First-principles data

crystal & symmetry & system & theory & remark & result \\
\hline
SrAgIn2Ge & No. 107 & - & HSE & - & calculated bandgap energy 0.00 eV \\
Ti2VC2Si & P3m1 & - & HSE03 & - & atomic volume 11.3 A^3/atom \\
CaYPt2 & No. 225 & - & HSE & - & calculated bandgap energy 0.00 eV \\
NaCl-type LaN & - & - & optB88-vdW & - & total energy per atom referenced to the wurtzite (B4) structure -51.40 meV per atom \\
LiVF6 & No. 12 & - & HSE06+BSE & - & binding energy of the first direct exciton 3.541 eV; energy of the first bright exciton 2.813 eV \\
Ba2FeInO6 & No. 225 & - & HSE & not the ground state & lowest ω_opt(Γ) (< 0 if imaginary) 120.3 cm⁻¹ \\
Pd2AgZn & Fm-3m & at 12 GPa & BEEF-vdW & - & lowest ω_opt(Γ) (< 0 if imaginary) 158.1 cm⁻¹ \\
HfMnCuRh & No. 216 & on the lattice of HfMnIrRh & HSE & - & magnetic moment 1.20 μB per atom \\
Ba2LuVO6 & No. 225 & - & mBJ & - & directional harmonic mean hole mass ⟨1/mh*⟩⁻¹ 1.931 m0 \\
BaTiP2 & No. 12 & - & TM & - & atomic volume 22.2 A^3/atom \\
BaSr3Br4I4 & I4mm & - & GGA-PBEsol & - & mean high-frequency relative permittivity 4.260; long-wavelength refractive index n∞ averaged over polarisation directions 2.064; extraordinary minus ordinary refractive index 0.013 \\
ZrSn2S5Se & No. 156 & - & r2SCAN+D3(BJ) & without LO-TO splitting & highest optical phonon frequency at Γ 354 cm⁻¹ \\
Co3Cu2Ge & No. 65 & - & MACE-MPA-0 (machine-learned potential) & - & lowest ω_opt(Γ) (< 0 if imaginary) 102.7 cm⁻¹ \\
ErPt5 & No. 191 & - & HSE & - & calculated bandgap energy 0.00 eV \\
CdCo3Al2 & No. 123 & - & r²SCAN & - & calculated density 7.707 g/cm^3; average nearest-neighbor distance 2.470 angstrom; lattice parameter along the a axis 2.863 angstrom; c 9.021 angstrom; ⟨dNN⟩ (Cd site, 14-fold coordination) 2.799 angstrom \\
Ge2MgSe2Te & No. 71 & - & SevenNet-0 (machine-learned potential) & - & lowest ω_opt(Γ) (< 0 if imaginary) -111.6 cm⁻¹ \\